fivefold-coordinated site on GaF3(01-12), reaction Ga* + 3 F* + 2 Zn(C2H5)2(g) → Ga vacancy + GaF(C2H5)2(g) + 2 ZnF(C2H5)(g) at a top Ga atom (originally bonded to 5 F), A = 2.01 nm² per surface cell
functional: r²SCAN+rVV10
remark: this method missed its lab check on which materials etch
overall energy of reaction per atom etched: 3.87 eV

bilayer-stepped 4H-SiC(000-1), otherwise H-saturated, reaction H(g) + F* → HF(g) (abstraction by a radical) at a surface Si atom at a step's edge, with an H-terminated Si neighbour, 2.62 nm² supercell
functional: HSE06-D3(BJ)//r²SCAN+rVV10
remark: r2SCAN+rVV10 missed its lab check on barriers
activation barrier relative to the adsorbed state: 1.63 eV
ΔETS with reactants at infinite separation as reference: 1.59 eV
reverse activation energy from the adsorbed products: 1.30 eV
overall reaction barrier, maximum energy rise from any state to a subsequent state, including product desorption: 1.63 eV

gaseous AlMe2(PH3), name: dimethyl(phosphine)aluminium
functional: binary-encounter-Bethe (BEB) theory on G0W0 levels//ωB97X-D3(BJ)
remark: not checked against measurements
total ionisation cross section σ_ion for 8 eV electrons: 0.626 Å²
total ionisation cross section σ_ion for 10 eV electrons: 1.28 Å²
total ionisation cross section σ_ion for 12 eV electrons: 2.25 Å²
total ionisation cross section σ_ion for 15 eV electrons: 4.24 Å²
total ionisation cross section σ_ion for 20 eV electrons: 8.15 Å²
total ionisation cross section σ_ion for 30 eV electrons: 13.0 Å²

Al(C2H5)3 adsorbed on the Al/Rh-terminated (110) surface of RhAl precovered with Al at 15.8 nm⁻², lateral cell area: 1.01 nm²
functional: rev-vdW-DF2
remark: this method missed its lab check on clean surfaces; the surface itself rearranges
adsorption energy ΔE_ads (exothermic negative): -1.38 eV
weakening of adsorption relative to the clean surface (positive if weaker): 0.36 eV

In-Ga-Zn oxide (amorphous, 10:1:1 metal atomic ratio), In atom (bonded to 6 O; 3.67 Å from the defect) at an O vacancy (charge +2; the missing O was bonded to 4 In; nearest metals In at 2.0 Å, In at 2.2 Å, In at 2.3 Å, In at 2.3 Å and Ga at 3.4 Å)
functional: r2SCAN
remark: such values missed their lab check, which had only other elements; a learned potential made the glass
¹¹⁵In NMR quadrupolar coupling parameter C_Q: 150 MHz
EFG tensor asymmetry: 0.57

amorphous Ga-Zn mixed oxide with a molar Ga-to-Zn ratio of 2:1, O atom (bonded to 2 Ga and 1 Zn; 3.21 Å from the defect) at an O vacancy (charge 0; the missing O was bonded to 2 Ga and 1 Zn; nearest metals Ga at 1.4 Å, Ga at 1.7 Å, Zn at 2.3 Å, Ga at 3.1 Å and Ga at 3.1 Å)
functional: r2SCAN
remark: not checked against measurements; a learned potential made the glass; with the core hole its sign may differ
O 1s BE shift (initial state only) vs. mean O BE of the defect-free film: -0.68 eV
initial-state chemical shift of the O 1s XPS binding energy from the same atom's defect-free value: -0.15 eV

Ti (P63/mmc), Ni on Ti's site at the I2 stacking fault on (0001)
functional: r2SCAN
remark: this method probably overstates the magnetism
d_min(Ni–X) at the site nearest the fault plane, X = any neighboring atom: 2.813 angstrom
dNN(Ni) far from the fault: 2.777 angstrom
V_rel (far from the fault): -8.6 Å^3

Si(111) surface with each outermost Si atom capped by one H atom, surface Si atom (bonded to 2 Si, and to O and Cl of the adsorbate; 0.6 Å above the adsorbate-free surface's top heavy atom) beside reacted SOCl2 (split into ClOS (on Si) and Cl (on Si)), adsorption density 0.87 nm⁻²
functional: PBEsol ΔSCF on r²SCAN+rVV10 geometries
remark: its lab check passed, but had no case like this; other products may be lower
BE(Si 2p3/2) relative to E_vac of the surface prior to adsorption (single-line experimental calibration): 105.85 eV
Si 2p3/2 binding energy shift relative to the substrate peak: 1.72 eV

α-Al2O3 (R-3c), Zn on Al's site next to interstitial Cu, in its lowest form at each charge
functional: HSE06
remark: the supercell may bias an open shell's anisotropy; not checked against measurements
∂E^f/∂ε_biax, (001) plane, tensile ε > 0, q = +1, EF = VBM: -142 meV/%
minimum ∂E_form/∂ε over orientations, uniaxial tension along [100] with lateral relaxation, charge state +1, Fermi level at Ev: -81 meV/%
strain coefficient of the formation energy (tension positive) for uniaxial loading along [100] with free lateral relaxation, most positive over orientations, charge +1, Fermi level at EV: -31 meV/%

O on C's site with added H near the interface of nitrided SiO2 on the polar faces of 4H-SiC, interface 1, nitrided SiO2 against the Si face ((0001)) of 4H-SiC, 3.3 Å into the 4H-SiC
functional: HISS
remark: one site in one model; not checked against measurements
H binding energy at fixed charge state q = +2 (free-atom reference, positive = bound): -0.84 eV
H binding energy at fixed charge state q = +1 (free-atom reference, positive = bound): 2.42 eV
H binding energy at fixed charge state q = 0 (free-atom reference, positive = bound): 1.81 eV
binding energy with respect to free atomic hydrogen (positive when bound) for EF at the valence band edge of 4H-SiC: 1.09 eV
Eb vs. free H atom (EF = Ev + Eg/2 in 4H-SiC, > 0 if bound): 2.08 eV
energy gain on capture of a neutral H atom from vacuum (Fermi level at the 4H-SiC conduction-band minimum, positive if exothermic): 1.97 eV

quartz-type GeO2, vacancy–hafnium complex (v_O–Hf_Ge), lowest-energy configuration for each charge state
functional: HSE06
remark: the pair may not be bound; its two charges lie on unlike sites or axes; not checked against measurements
E(2+/0) - E_VBM: 3.31 eV

β-Si3N4 (P63/m), Hf on Si's site next to Si on N's site, charge -2, spin 1/2, on the N site with 3 Si at a mean 1.74 Å, about C1 symmetry, nucleus: Si with 1 N at 2.21 Å and 2 Si at 2.39 to 2.46 Å, part of the defect and with the most spin
functional: HSE06
remark: the isotropic part lacks core polarization
²⁹Si isotropic hyperfine coupling constant: 2.51 MHz
²⁹Si dipolar hyperfine coupling T (A∥ = a_iso + 2T): -51.5 MHz

adsorbed PtF3 on Pt(111)
functional: RPBE//rev-vdW-DF2
remark: the same calculation in rev-vdW-DF2 missed its lab check on binding energies
harmonic ΔG_ads at 200 °C, 10 Pa: -0.88 eV
harmonic ΔG_ads at 300 °C, 10 Pa: -0.60 eV
harmonic ΔG_ads at 400 °C, 10 Pa: -0.31 eV

one Xe atom on free-standing monolayer h-BN with a six-atom hole (one ring) whose 6 rim atoms each carry one H, at the transition state for passing through
functional: r²SCAN+rVV10
rim widening, average in-plane displacement of the nearest B atoms away from the permeant: 0.15 angstrom

the reaction CH3CH2OH* → CH3CHOH* + H* on Ru(0001) precovered with 2.0 CH2CHCHCH2 per nm², 1.02 nm² cell
functional: harmonic transition-state theory on RPBE//rev-vdW-DF2
remark: the reactant is unbound in this method, so this means little
200 °C forward rate constant, log10(k/s⁻¹): 3.5
300 °C forward rate constant, log10(k/s⁻¹): 5.0
400 °C forward rate constant, log10(k/s⁻¹): 6.1

ordered Sc0.125Al0.875N (Cm, #8), interstitial chlorine atom (Cl_i), alloy with an ordered atomic arrangement
functional: r2SCAN
remark: the guest may have taken a host atom's site; this charge state isn't settled
Bader charge of the Cl atom in charge state +4: -0.93 e

InGaZnO4 (P2/m, #10), lithium–aluminum complex (Li_Zn–Al_Zn), Ga and Zn ordered in rows, charge +1, spin 1/2, about C1 symmetry, nucleus: Ga with 5 O at 1.87 to 2.12 Å, 1.92 Å from the atom with the most spin
functional: HSE06
remark: the isotropic part lacks core polarization
⁶⁹Ga isotropic hyperfine coupling: -82.3 MHz
b(⁶⁹Ga) (axial hf term, A∥ = a + 2b): -1.27 MHz

fcc Ir Σ3(111)[1-10] symmetrical tilt grain boundary with Co solute, most stable site, solute coverage of 1 atom per 0.77 nm²
functional: r2SCAN
distance from the Co solute to the nearest Ir atom: 2.70 angstrom
Bader charge of solute Co: 0.60 e
magnetic moment of the Co solute (Hirshfeld): 2.04 μB
V_Voronoi of the Co solute: 13.9 Å^3

S-substituted AlAs (F-43m, As-site dopant fraction 6.25%, dopant concentration 1.4×10²¹ cm⁻³), periodically repeated neutral dopants, lattice constants fixed at the undoped r2SCAN values, no SOC
functional: HSE06 on r²SCAN geometries
remark: not checked against measurements
rigid-band Fermi level above the CBM of the pristine host at the same electron density: 0.499 eV
rigid-band DOS at EF of the host at the same n-type carrier concentration: 5e+21 per eV per cm³

amorphous Ta36Al54C10, melt-quenched
functional: r²SCAN on PBEsol geometries
remark: a learned potential made the glass
Fermi-level density of states: 0.40 states/(eV atom)

amorphous Ga-Zn mixed oxide with a molar Ga-to-Zn ratio of 5:1, Ga atom (with a share of the trapped electrons; neighbours O at 1.90, 1.93 and 1.94 Å; nearest metal Ga at 2.63 Å; 1.68 Å from the defect) at an O vacancy (charge 0; the missing O was bonded to 3 Ga; nearest metals Ga at 1.6 Å, Ga at 1.7 Å, Ga at 2.3 Å, Ga at 3.2 Å and Ga at 3.3 Å)
functional: r2SCAN
remark: a learned potential made the glass; includes a lasting rearrangement of the glass
ns(defect) − ns(no defect) within the same atom's sphere: 0.09

HfO2 in the polar orthorhombic Pca2₁ phase with La on 6.25% of the cation sublattice, layered by filling adjacent cation planes ⊥ b in turn, and charge-compensating vacancies on 1.56% of O sites, zero stress, Hf30La2O63 supercell, homogeneous polarization switching via the tetragonal phase
functional: r²SCAN+rVV10
remark: the tetragonal structure is distorted
mean anion shift relative to the cation sublattice: 0.533 angstrom
path-averaged dynamical charge of the anion: -1.94 e

GaAs, interstitial titanium atom (Ti_i), charge +1, spin 3/2, about Td symmetry, nucleus: Ti with 4 Ga at 2.63 Å and 6 As at 2.85 Å, part of the defect and with the most spin
functional: r²SCAN on HSE06 geometries
remark: transition-metal guests' couplings missed their lab check; much of the isotropic part may be the PAW potential's error; the orbital term is left out, and may be large; in a test radical the isotropic part was over 25% off the all-electron value
A_iso(⁴⁷Ti): 1.87 MHz

hexagonal La2O3 (P-3m1), Ge on La's site next to interstitial O, charge +2, spin 1/2, about C1 symmetry, nucleus: O with 4 La at 2.35 to 2.41 Å and 1 O at 2.57 Å, 2.57 Å from the atom with the most spin
functional: HSE06
¹⁷O HFC principal value Aii (lowest in magnitude): -0.35 MHz
¹⁷O A-tensor eigenvalue of intermediate magnitude: -0.43 MHz
principal component of A(¹⁷O) with the largest absolute value: -21.6 MHz
core-polarization contribution to the ¹⁷O isotropic hyperfine coupling constant: 5.84 MHz

the reaction Rh(CH3C(O)CHC(CH2)O)(cod)* → Rh(cod)* + CH3C(O)CHC(CH2)O* on Rh(100), cod: 1,5-cyclooctadiene
functional: harmonic transition-state theory on optB88-vdW//rev-vdW-DF2
remark: the same calculation in rev-vdW-DF2 missed its lab check on barriers; the saddle has no imaginary mode on a rigid slab; the barrier may be too low, as DFT didn't follow the whole path
log10 of the reverse rate constant in s⁻¹ at 300 °C, per site at unit coverages: 6.3

amorphous Ga-Zn mixed oxide with a molar Ga-to-Zn ratio of 1:1, Zn atom (bonded to 3 O; to 4 O without the defect; 2.56 Å from the defect) at an O vacancy holding one H (charge -1; as H on metal; the missing O was bonded to 1 Ga and 3 Zn; nearest metals Ga at 1.8 Å, Zn at 2.6 Å, Zn at 2.6 Å, Zn at 2.7 Å and Ga at 2.8 Å)
functional: LAK on r²SCAN geometries
remark: such values missed their lab check; a learned potential made the glass; metals trap two of the electrons; includes a lasting rearrangement of the glass; the sign means little, as η is near 1
nuclear quadrupole coupling constant C_Q of ⁶⁷Zn: -19.1 MHz

gaseous SiCl4(PMe3), name: tetrachloro(trimethylphosphine)silicon
functional: binary-encounter-Bethe (BEB) theory on G0W0 levels//ωB97X-D3(BJ)
remark: not checked against measurements
peak position of the electron-impact ionization cross section: 68 eV

hydroxylated wurtzite ZnO(0001) (5.6 bridging OH/nm²), Si atom (in Cl5Si2; bonded to 2 Cl and Si, and to O of the surface) of reacted Si2Cl6 (split into Cl5Si2 (on O) and Cl (on Zn)), adsorption density 0.92 nm⁻²
functional: r²SCAN ΔSCF on r²SCAN+rVV10 geometries
remark: not checked against measurements; the slab has an unscreened polarization field; other products may be lower
Si 2p3/2 binding energy shift relative to Si bonded to 3 Cl and Si in gas-phase Si2Cl6: -3.50 eV
initial-state contribution to the Si 2p3/2 core-level shift relative to Si bonded to 3 Cl and Si in gas-phase Si2Cl6: -2.57 eV
final-state contribution to the Si 2p3/2 core-level shift relative to Si bonded to 3 Cl and Si in gas-phase Si2Cl6: -0.93 eV

the reaction MoO2Cl2* → MoOCl2* + O* on Mo(321) precovered with 5.4 Si per nm², 1.11 nm² cell
functional: harmonic transition-state theory on optB88-vdW//rev-vdW-DF2
remark: the same calculation in rev-vdW-DF2 missed its lab check on clean surfaces' barriers; may be too fast, as any rise to the separated fragments isn't counted
reactive sticking coefficient at 300 °C (log10): 0.0

initially clean monoclinic WO3(001) with 3.7 O per nm² each replaced by 2 Cl, A = 1.08 nm² per surface cell
functional: r²SCAN+rVV10
back-bond scission count per cell: 0

η2-CuAl(001) (Al/Cu-terminated, axes b < c < a) with a CH3 adlayer, lateral cell area: 1.23 nm²
functional: r²SCAN+rVV10//rev-vdW-DF2
remark: not checked against measurements
coverage-averaged adsorption energy at 0.8/nm², per adsorbate, negative when stable: -2.31 eV
coverage-averaged adsorption energy at 4.1/nm², per adsorbate, negative when stable: -2.22 eV
coverage-averaged adsorption energy at 5.7/nm², per adsorbate, negative when stable: -2.12 eV
coverage-averaged adsorption energy at 8.1/nm², per adsorbate, negative when stable: -2.02 eV
coverage-averaged adsorption energy at 8.9/nm², per adsorbate, negative when stable: -1.87 eV

Pt at the coincidence interface of Ru(0001) with β-Si3N4(0001), one solute atom per 1.58 nm², matched at 25:3 surface cells, rotated by 30°, Si3N4 strained by 2.6% and 2.6%
functional: r2SCAN
remark: not checked against measurements; an idealized interface, with no sites tried inside the Si3N4
lowest segregation energy, referenced to a substitutional site in bulk Ru (negative values favour segregation): -0.75 eV